Crystal; Space group; Method; Result
In₃RhLa₃Ge₂; P6̄2m; r2SCAN; volume 24.6 Å³ per atom
Fe₁₂La₂P₇; Pm; r2SCAN; "plasma energy 1.13 eV; vF,rms 1.17 ×10⁵ m/s; interconnect figure of merit ρλ 49.3 ×10⁻¹⁶ Ω m²; minimum unscreened plasma frequency 0.91 eV; highest plasma frequency ωp in any direction 1.28 eV; product of resistivity and electron mean free path along the most favourable axis 38.2 ×10⁻¹⁶ Ω m²"
Pt₂NiMg; I4/mmm; r2SCAN; "400–700 nm absorption cross section per volume of a sphere in water in the small-particle limit 14 μm²/μm³; 700–1350 nm absorption cross section per volume of a sphere in water in the small-particle limit 4.6 μm²/μm³"
C₆H₁₀CoN₂O₈; C2/c; r²SCAN+U+rVV10; "E_hull 141 meV/atom; density 2.00 g/cm3"
Al₃AgCu₄; Pmma; r2SCAN; "unscreened free-electron (Drude) plasma energy 6.28 eV; lowest principal unscreened plasma frequency 5.46 eV; lowest plasmon frequency 15.54 eV; plasmonic quality factor −ε1/ε2 at 633 nm 0.10; solar-weighted absorptance of an optically thick sample 30 %; T_lum (film thickness 10 nm) 19 %"
SrZrIr2Al; I-4m2; r2SCAN; "wavelength of the dip in R(λ) 520 nm; dip reflectivity R_dip 44 %"
PdNi₃Zr₂HfAs₄; Pm; r2SCAN; volume 16.6 Å³ per atom
V₂Ti₄O₉; Cc; r2SCAN; ΘCW -466 K